ZrMnPt₂ in P4/mmm, #123
functional: LDA (VWN)
density of states within about 0.2 eV of the Fermi level: 0.620 states/eV per atom
mean Fermi velocity: 3.866 10⁵ m/s
spin polarisation near the Fermi level: -66.64 %
largest spin moment on one atom: 2.853 μB

2H-ScCuO₂ in P6₃/mmc, #194
functional: DD-r2SCANH
calculated band gap: 4.00 eV
expt.: ScCuO2 (phase not stated): optical gap 3.3 eV

Pt₂AgNiSi₄ in Pm, #6, (001) plane strained biaxially by +3%
functional: MACE-MPA-0 (machine-learned potential)
energy relative to the unstrained cell: 13.81 meV/atom
mean in-plane stress, positive in tension: 4.666 GPa

Mn3Co4Al in Cmmm, Cmmm order with 42% unlike pairs
functional: r2SCAN
density of states within about 0.4 eV of the Fermi level: 0.734 states/eV per atom
spin polarisation near the Fermi level: 45.98 %
largest spin moment on one atom: 3.041 μB
energy relative to the I4/mmm order: 5.434 meV/atom